DFT results

Q: What does DFT-PBEsol give for trigonal Au2CuSn3 (P-3m1) (+0.75% uniaxial strain along [0001])?
A: The near-Fermi-level density of states (DOS, window half-width ≈ 0.4 eV) is 0.345 states/eV per atom, the E_strain is 0.513 meV/atom and the uniaxial stress (+ tensile, − compressive) is 1.022 GPa.

Task: estimate the DFT-PBE result for Cu7Al2Ga2 (P-6m2).
Answer: near-Fermi-level density of states (DOS, window half-width ≈ 0.4 eV) 0.224 states/eV per atom

Q: What does DFT-PBEsol give for HfTaAl3C4 (P-6m2) (+1.6% uniaxial strain along [1-100], other dimensions held)?
A: The near-Fermi-level density of states (DOS, window half-width ≈ 0.4 eV) is 0.135 states/eV per atom, the E_strain is 3.648 meV/atom and the uniaxial stress (+ tensile, − compressive) is 6.517 GPa.

Task: estimate the optB86b-vdW result for orthorhombic MnFePt2 (Pmmm).
Answer: near-Fermi-level density of states (DOS, window half-width ≈ 0.4 eV) 0.704 states/eV per atom and highest spin moment of any atom 3.363 μ_B